DFT results

* Ca3Ti2VN6 (space group P21/m): r2SCAN largest local moment 0.49 μ_B, magnetization 0.00 T, absolute spin polarisation at the Fermi level 0.00 %, magnetic energy difference ΔE = E$_{other}$ − E$_{FM}$ (lowest-energy other order) -23 meV per magnetic atom
* NiAuTe (space group P2$_1$/m, no. 11): r2SCAN+rVV10 formation energy per atom -0.10 eV per atom
* AuSbF$_2$ (space group P$\bar{1}$, no. 2): r2SCAN+rVV10 theoretical band-gap energy 0.00 eV
* Y$_4$ScRh$_6$Ge$_6$ (space group Im$\bar{3}$m, no. 229): r2SCAN calculated density 7.85 g/cc, energy relative to competing phases 18 meV atom⁻¹, E$_{coh}$ 5.50 eV per atom, density of states at the Fermi level 0.43 per eV per atom
* VN (space group P$\bar{4}$3m, no. 215), NSP calculation: r2SCAN calculated density 6.26 g/cc, E$_{coh}$ 5.91 eV per atom, density of states at the Fermi level 0.604 per eV per atom [observed: VN (NaCl type, Fm-3m): cohesive energy 6.34 eV per atom; VN (cubic, Fm-3m): density 6.04 g/cm³]
* AsF5 (space group R32), (10-11) surface: r2SCAN+rVV10 E$_{surf}$ 0.09 J/m^2
* Be$_4$SiN$_4$ (space group Pmma, no. 51): HSE06 theoretical band-gap energy 4.23 eV
* InAsSe$_3$ (space group P6$_3$mc, no. 186): r2SCAN+rVV10 cell volume per atom 26.5 A^3/atom
* Re$_3$HSe$_4$ (space group C2/m, no. 12): r2SCAN+rVV10 calculated density 8.91 g/cc, energy relative to competing phases -43 meV atom⁻¹, E$_{coh}$ 5.03 eV per atom
* Ti2Zn3Ge (space group P63/mmc): r2SCAN formation energy per atom -0.29 eV per atom
* Na$_5$PI$_2$ (space group R$\bar{3}$m, no. 166): r2SCAN formation energy per atom -0.94 eV per atom
* MgMo$_2$N$_4$ (space group P6$_3$/mmc, no. 194): r2SCAN net spin moment 0.00 μB/atom
* CoAl$_2$Si (space group P2$_1$/c, no. 14): r2SCAN formation energy per atom -0.30 eV per atom
* MnPdGa (space group P6$_3$/mmc, no. 194): r2SCAN net spin moment 1.35 μB/atom
* Nb$_2$SeS$_2$ (space group C222$_1$, no. 20): r2SCAN+rVV10 largest local moment 1.10 μ_B, magnetization 0.00 T, magnetic energy difference ΔE = E$_{other}$ − E$_{FM}$ (lowest-energy other order) -18 meV per magnetic atom
* Bi$_3$InO$_6$ (space group R$\bar{3}$, no. 148): r2SCAN formation energy per atom -1.37 eV per atom
* BaNi$_2$TiO$_6$ (space group Cm, no. 8): r2SCAN+U cell volume per atom 11.6 A^3/atom
* Zr$_2$Nb$_2$Mn$_6$ZnGa (space group P$\bar{3}$m1, no. 164): r2SCAN cell volume per atom 15.8 A^3/atom
* Co2PdSb2 (space group Immm): r2SCAN net spin moment 0.58 μB/atom
* Se2Br (space group Pnma): r2SCAN+rVV10 cell volume per atom 26.9 A^3/atom
* Na$_3$CaY$_3$Te$_7$ (space group R3m, no. 160): r2SCAN+rVV10 weight loss as tellurium in the first decomposition step 15.1 %
* ScTiVN$_3$ (space group P3m1, no. 156): r2SCAN calculated density 5.20 g/cc, energy relative to competing phases 24 meV atom⁻¹, E$_{coh}$ 6.43 eV per atom, density of states at the Fermi level 0.10 per eV per atom
* Ti$_7$B$_{10}$C$_2$ (space group Immm, no. 71): r2SCAN modulus of rigidity (G) 245.4 GPa, Young modulus 562 GPa
* MnGa$_3$O$_6$ (space group P$\bar{1}$, no. 2): r2SCAN+U formation energy per atom -2.12 eV per atom
* Cr$_3$Ti$_5$O$_{16}$ (space group Cm, no. 8): r2SCAN+U formation energy per atom -2.80 eV per atom
* Cd$_4$TlBiAs$_4$ (space group P2/m, no. 10): HSE06 with spin-orbit coupling energy gap E$_g$ from HSE06 with spin-orbit interaction 0.00 eV, E$_{inv}$ (HSE06, negative for inverted bands) -0.60 eV
* ScTiO3 (space group R-3): HSE06 theoretical band-gap energy 2.10 eV
* BiHg$_3$SeS$_3$Br (space group P6$_3$mc, no. 186): r2SCAN+rVV10 cell volume per atom 26.5 A^3/atom
* CaNF (space group C2, no. 5): r2SCAN formation energy per atom -2.43 eV per atom
* CoNi$_4$AsTe$_2$ (space group R$\bar{3}$m, no. 166): r2SCAN calculated density 8.53 g/cc, energy relative to competing phases 85 meV atom⁻¹, E$_{coh}$ 3.95 eV per atom, density of states at the Fermi level 0.67 per eV per atom
* CaMoO$_3$ (space group P2$_1$/m, no. 11): constrained RPA (on r2SCAN's bands without spin) constrained-RPA Hund's rule coupling in the frontier d manifold 0.30 eV, energy needed to transfer an electron from one ion to another, normalized by its orbitals' broadening from hopping 0.77, correlation strength U/W of the frontier d bands from constrained RPA 0.83, cRPA Hubbard U for the frontier d bands 3.1 eV
* Mn$_2$O(AsO$_4$) (space group C2/c, no. 15): r2SCAN+U energy of the lowest non-altermagnetic order relative to the lowest altermagnetic order -0.1 meV per magnetic atom